According to r2SCAN meta-GGA, rhombohedral LiIrSi2O6 (R3) has an average volume per atom of 8.6 Å3/atom.
At the MS1 level, rhombohedral La6MoO12 (R-3) shows an average volume per atom of 16.0 Å3/atom.
According to r2SCAN meta-GGA, Mg3Y3RhCuZn (P-62c) has an average volume per atom of 21.4 Å3/atom.
At the rMS-RPBEl level, rhombohedral SrMg2Au2In2 (R-3m) shows an average volume per atom of 24.7 Å3/atom.
According to r2SCAN meta-GGA, tetragonal AgCuIn2Te4 (I-42m) has an average volume per atom of 32.1 Å3/atom.
According to vdW-DF3-opt1, rhombohedral LiSbSe2 (R-3m) has an average volume per atom of 22.5 Å3/atom.
According to PET-OMat-S (machine-learned potential), rhombohedral Y4N3 (R-3m) (at 8 GPa) has an average volume per atom of 16.3 Å3/atom.
According to r2SCAN meta-GGA, rhombohedral Sc4PdCu2Ga (R-3m) (+0.5% biaxial strain in the (11-20) plane) has an average volume per atom of 17.8 Å3/atom.
According to rVV10, triclinic C10H12N4O5Se (P1) has an average volume per atom of 9.4 Å3/atom.
According to r2SCAN meta-GGA, cubic Pd2MnGa (Fm-3m) (at 10 GPa) has an average volume per atom of 13.8 Å3/atom.
According to DFT (PBEsol), Ti4MnCo (Cmmm) has an average volume per atom of 13.8 Å3/atom.
At the HSEsol level, ReWCr10 (P-1) (+2% biaxial strain in the (001) plane) shows an average volume per atom of 11.9 Å3/atom.
At the r2SCAN meta-GGA level, cubic Mg2GeSe4 (Fd-3m) (-0.75% biaxial strain in the (001) plane) shows an average volume per atom of 22.8 Å3/atom.
According to DFT (PBEsol), cubic YVNi4 (F-43m) (remark: not the ground state) has an average volume per atom of 13.3 Å3/atom.
According to PET-OMAD-S+D3(BJ) (machine-learned potential), monoclinic WMo2S2Se4 (Cm) (-3.6% biaxial strain in the (001) plane) has an average volume per atom of 17.1 Å3/atom.
At the r2SCAN meta-GGA level, rhombohedral HfNb3O8 (R-3m) (-1% biaxial strain in the (0001) plane) shows an average volume per atom of 10.3 Å3/atom.